First-principles data

Within r2SCAN, Al1 Ti1 (Pmma, #51) is found to have a Ti-3d N(E_F) per eV per Ti atom of 0.87 and an Al-3p N(E_F) per eV per Al atom of 0.11.

Ac2 La1 Rb3 Te6 (C2/m, #12) was studied in r2SCAN shifted to the HSE06 gap+SOC, where its RI (λ = 589 nm, ⊥ ab plane) equals 2.45, its b-axis refractive index at 589 nm equals 2.66 and its index of refraction along a at a wavelength of 589 nm equals 2.66.

Within HSE06, N4 Y3 Zr2 (P-3m1, #164) is found to have a calculated bandgap energy of 0.00 eV.

Within r2SCAN, Al1 In1 Zn2 Zr2 (P-6m2, #187) is found to have an EFG V_zz (Zr) of -11.8 ×10²¹ V/m², a η of the EFG at Zr of 0.00, a magnitude of C_Q(Zr) of 50.1 MHz, a Zr NQR frequency ν_NQR (highest line) of 15.0 MHz, an EFG V_zz (In) of 8.81 ×10²¹ V/m² and a η of the EFG at In of 0.00.

IrPdSb4 (P21/c) was studied in r2SCAN, where its 5p orbital population per Sb atom (occupied states) equals 3.2 and its barycentre of the filled part of the Sb 5p band referenced to the Fermi energy equals -3.03 eV.

Within r2SCAN, Rh2 Si1 Sn1 (Pmmn, #59) is found to have a Rh-4d N(E_F) per eV per Rh atom of 0.27, a Sn-5s N(E_F) per eV per Sn atom of 0.046, a Sn-5p N(E_F) per eV per Sn atom of 0.24 and a Si-3p N(E_F) per eV per Si atom of 0.16.

In1 Pt1 Zr1 (P-62c, #190) was studied in r2SCAN, where its EFG V_zz (Zr) equals 5.24 ×10²¹ V/m², its η of the EFG at Zr equals 0.78, its magnitude of C_Q(Zr) equals 22.3 MHz, its Zr NQR frequency ν_NQR (highest line) equals 6.12 MHz, its EFG V_zz (In) equals 6.58 ×10²¹ V/m² and its η of the EFG at In equals 0.50.

Ca1 Cl1 H1 O1 (P3m1, #156) was studied in r2SCAN+rVV10 shifted to the HSE06 gap, where its photon energy hν at the 1 per micron onset of direct absorption equals 6.77 eV, its calculated blueshift of the absorption onset from the bandgap equals 0.02 eV, its photon energy hν at the 10 per micron onset of direct absorption equals 7.68 eV, its absorption coefficient at 589 nm from direct transitions equals 0.00 per μm and its η_max of an ideal 0.5 μm thick solar cell (direct transitions only) equals 0.0 %.